Formula & Case & Functional & Remark & Energy relative to the wurtzite film [meV per formula unit] \\
\hline
GaN, layered hexagonal, buckling suppressed by constraint, cation-site dopants Mg (8.33%) and Si (8.33%) & clamped to the wurtzite phase's (0001) plane at +2% biaxial strain, one quasi-random Ga40Mg4Si4N48 cell & DFT-LDA & not checked against measurements & 435.7 \\
AlN, layered hexagonal, buckling suppressed by constraint, cation-site dopants Zn (8.33%) and Ti (8.33%) & clamped to the wurtzite phase's (0001) plane at +2% biaxial strain, one quasi-random Al40Zn4Ti4N48 cell & r2SCAN meta-GGA & not checked against measurements & 229.6 \\
AlN, layered hexagonal, buckling suppressed by constraint, cation-site dopants Mg (16.7%) and Si (16.7%) & clamped to the wurtzite phase's (0001) plane at -2% biaxial strain, one quasi-random Al32Mg8Si8N48 cell & r2SCAN+rVV10 & not checked against measurements & 577.0 \\
layered hexagonal (held flat) AlN with Ca on 8.33% of the cation sites and Ti on 8.33% of the cation sites & clamped to the wurtzite phase's (0001) plane at +1% biaxial strain, one quasi-random Al40Ca4Ti4N48 cell & GGA-PBEsol & not checked against measurements & 254.4 \\
layered hexagonal (held flat) GaN with Lu on 33.3% of the cation sites & clamped to the wurtzite phase's (0001) plane at 0% biaxial strain, one quasi-random Ga32Lu16N48 cell & GGA-PBEsol & not checked against measurements & 323.7 \\
GaN, layered hexagonal, buckling suppressed by constraint, cation-site dopants Mg (16.7%) and Ti (16.7%) & clamped to the wurtzite phase's (0001) plane at -2% biaxial strain, one quasi-random Ga32Mg8Ti8N48 cell & HSE06 on r2SCAN+rVV10 geometries & not checked against measurements & 497.8 \\
GaN, layered hexagonal, buckling suppressed by constraint, cation-site dopants Ca (16.7%) and Ti (16.7%) & clamped to the wurtzite phase's (0001) plane at 0% biaxial strain, one quasi-random Ga32Ca8Ti8N48 cell & r2SCAN meta-GGA & not checked against measurements & 382.6 \\
AlN, layered hexagonal, buckling suppressed by constraint, cation-site dopants Mg (16.7%) and Hf (16.7%) & clamped to the wurtzite phase's (0001) plane at +3% biaxial strain, one quasi-random Al32Mg8Hf8N48 cell & DFT-LDA & not checked against measurements & 52.8 \\
AlN, layered hexagonal, buckling suppressed by constraint, cation-site dopants Mg (16.7%) and Ti (16.7%) & clamped to the wurtzite phase's (0001) plane at +1% biaxial strain, one quasi-random Al32Mg8Ti8N48 cell & DFT-LDA & not checked against measurements & 146.2 \\
layered hexagonal (held flat) AlN with Y on 33.3% of the cation sites & clamped to the wurtzite phase's (0001) plane at -2% biaxial strain, one quasi-random Al32Y16N48 cell & DFT-LDA & not checked against measurements & 424.1 \\
GaN, layered hexagonal, buckling suppressed by constraint, cation-site dopants Zn (16.7%) and Ti (16.7%) & clamped to the wurtzite phase's (0001) plane at -2% biaxial strain, one quasi-random Ga32Zn8Ti8N48 cell & DFT-LDA & not checked against measurements & 515.4 \\
AlN, layered hexagonal, buckling suppressed by constraint, cation-site dopants Ca (8.33%) and Zr (8.33%) & clamped to the wurtzite phase's (0001) plane at -2% biaxial strain, one quasi-random Al40Ca4Zr4N48 cell & HSE06 on r2SCAN+rVV10 geometries & not checked against measurements & 500.2 \\
layered hexagonal (held flat) AlN with O on 6.25% of the anion sites and compensating vacancies on 2.08% of the cation sites & clamped to the wurtzite phase's (0001) plane at -2% biaxial strain, Al47N45O3 cell & GGA-PBEsol & not checked against measurements & 523.3 \\
AlN, layered hexagonal, buckling suppressed by constraint, cation-site dopants Zn (16.7%) and Ti (16.7%) & clamped to the wurtzite phase's (0001) plane at -1% biaxial strain, one quasi-random Al32Zn8Ti8N48 cell & DFT-LDA & not checked against measurements & 371.4 \\
layered hexagonal (held flat) GaN with Gd on 33.3% of the cation sites & clamped to the wurtzite phase's (0001) plane at -3% biaxial strain, one quasi-random Ga32Gd16N48 cell & GGA-PBEsol & not checked against measurements & 399.2 \\
planar-constrained hexagonal h-AlN doped with Hf on 6.25% of cation sites and charge-balanced by 2.08% cation vacancies & clamped to the wurtzite phase's (0001) plane at -2% biaxial strain, one quasi-random Al44Hf3N48 cell & r2SCAN meta-GGA & not checked against measurements & 501.5 \\
layered hexagonal (held flat) AlN with Mg on 8.33% of the cation sites and Hf on 8.33% of the cation sites & clamped to the wurtzite phase's (0001) plane at +3% biaxial strain, one quasi-random Al40Mg4Hf4N48 cell & HSE06 on r2SCAN+rVV10 geometries & not checked against measurements & 134.7 \\
GaN, layered hexagonal, buckling suppressed by constraint, cation-site dopants Zn (16.7%) and Hf (16.7%) & clamped to the wurtzite phase's (0001) plane at +2% biaxial strain, one quasi-random Ga32Zn8Hf8N48 cell & DFT-LDA & not checked against measurements & 280.0 \\